DFT results

Formula, Symmetry, System, Theory, Result
L12 Fe3Pd, Pm-3m, -, GGA-PBEsol, magnetization M 2.12 μB per atom
CoCu2Al3, P4/mmm, -, SCAN, density of electronic states g(E) within roughly 0.2 eV on either side of the Fermi level 0.166 states/eV per atom; spin polarization ratio near the Fermi energy 24.27 %; highest spin moment of any atom 0.855 μB
HgZnS2, P3m1, +1% biaxial strain in the (11-20) plane, r²SCAN, energy relative to the unstrained structure 1.566 meV atom⁻¹; average in-plane stress (σxx + σyy)/2 (tensile > 0) 1.122 GPa
CdHgS2, P4/mmm, on the lattice of MgHgS2, GGA-PBE, bulk modulus 90 GPa